According to r2SCAN, Ba$_2$Ag$_7$In (#115) has an interband imaginary permittivity ε″ at 3 eV of 3.5 and an interband imaginary permittivity ε″ at 5 eV of 4.4. According to r2SCAN, LaPdCuAs2 (I-4m2) has an interband imaginary permittivity ε″ at 0.5 eV of 50, an interband imaginary permittivity ε″ at 0.75 eV of 39, an interband imaginary permittivity ε″ at 1 eV of 35, an interband imaginary permittivity ε″ at 1.25 eV of 21, an interband imaginary permittivity ε″ at 1.5 eV of 13 and an interband imaginary permittivity ε″ at 2 eV of 14. According to r2SCAN, Y$_2$NiRu (#38) has an interband imaginary permittivity ε″ at 0.5 eV of 72, an interband imaginary permittivity ε″ at 0.75 eV of 50, an interband imaginary permittivity ε″ at 1 eV of 38, an interband imaginary permittivity ε″ at 1.25 eV of 33, an interband imaginary permittivity ε″ at 1.5 eV of 28 and an interband imaginary permittivity ε″ at 2 eV of 22. At the r2SCAN level, BiPtO$_3$ (#11) shows an effective hole mass 11° away from the [10−1] direction of 1.1 m_0, a m$_h$* (∥ b) of 1.8 m_0 and an effective hole mass 6° away from the [101] direction of 2.1 m_0. According to r2SCAN, TmHg$_3$ (#194) has a Tm 5d partial density of states at the Fermi level per eV per Tm atom of 0.96 and a Hg 5d partial density of states at the Fermi level per eV per Hg atom of 0.020. At the r2SCAN + spin-orbit coupling level, KAgZrS$_3$ (#11) shows a valence-band spin splitting Δ$_v$ of 0.00 meV, a valence-band spin-splitting coefficient α of 0.00 eV Å, a conduction-band spin splitting Δ$_c$ of 0.00 meV and a spin-splitting coefficient α$_{CB}$ of 0.00 eV Å. At the r2SCAN level, 4H-BaRhO$_3$ (#194) shows a density of states at the Fermi level of 0.49 per eV per atom. According to r2SCAN+rVV10, PdIrSe$_4$ (#10) has an enthalpy of formation of -0.35 eV per atom. At the HSE06 level, ordered Ba$_{0.5}$Ca$_{0.5}$S (#166) shows a calculated bandgap energy of 3.03 eV. At the r2SCAN level, Ca$_4$LaAg$_2$ (#11) shows a nearest-neighbour Ca–Ag distance of 3.04 Å and a nearest-neighbour La–Ag distance of 3.22 Å. According to HSE06, Ca2SnRuO6 (P21/c) has a calculated bandgap energy of 1.95 eV. At the r2SCAN level, Sr$_6$Ga$_2$N (#14) shows a number of electrons outside the atoms per formula unit of 0.42. At the r2SCAN level, CaMn$_2$Ge$_2$ (#139) shows a worst-axis resistivity scaling figure of merit ρ$_0$ × λ of 73.2 ×10⁻¹⁶ Ω m². At the r2SCAN level, CaPd$_2$AsP (#107) shows a reflectance (λ = 450 nm) of 39 %, a reflectance (λ = 550 nm) of 49 %, a reflectance (λ = 633 nm) of 47 % and a reflectance (λ = 650 nm) of 45 %. In experiments on Nd3CuGeSe7 (P63), the density is 6.403 g/cm³ (hexagonal, calculated from X-ray cell). According to r2SCAN+rVV10, Nd$_3$CuGeSe$_7$ (#173) (remark: 4f levels left out) has an E above hull of 0.0 meV atom⁻¹ and a mass per unit volume of 6.34 g/cc. At the r2SCAN level, LaNiRhGe$_2$ (#129) shows a worst-axis resistivity scaling figure of merit ρ$_0$ × λ of 66.6 ×10⁻¹⁶ Ω m². According to r2SCAN, La4MnOSe6 (P63mc) has an oxygen 2p occupation number per atom of 4.7, a centroid of the occupied O 2p PDOS (E$_{VBM}$ = 0) of -3.82 eV, a selenium 4p occupation number per atom of 4.7 and a centroid of the occupied Se 4p PDOS (E$_{VBM}$ = 0) of -2.06 eV. At the r2SCAN level, MgTiSiO$_5$ (#9) shows an average Bader volume per Mg atom of 5.3 Å^3, an average Bader volume per Ti atom of 6.8 Å^3, an average Bader volume per Si atom of 2.8 Å^3 and an average Bader volume per O atom of 14.8 Å^3. According to r2SCAN, La3Ni4Ge2 (C2/m) has a calculated bandgap energy of 0.00 eV. At the r2SCAN level, Ta$_3$Mo$_4$ (#166) shows a real dielectric function ε$_1$(633 nm) of -1.7 and an imaginary part of the dielectric function at 633 nm of 27. At the r2SCAN+rVV10 level, Cs$_3$Pu$_4$Br$_{12}$ (#71) shows a magnetic moment on the plutonium atom of 5.36 Bohr magnetons. At the r2SCAN level, SnP$_2$O$_6$ (#9) shows an average Sn Bader charge of 1.59 e, an average P Bader charge of 3.87 e and an average O Bader charge of -1.55 e. According to r2SCAN+U, Ni$_3$TeO$_6$ (#146) has an average Ni Bader charge of 1.36 e, an average Te Bader charge of 3.36 e and an average O Bader charge of -1.24 e. At the r2SCAN+rVV10 level, Sr2ScAlTe5 (Cmc21) shows an enthalpy of formation of -1.46 eV per atom.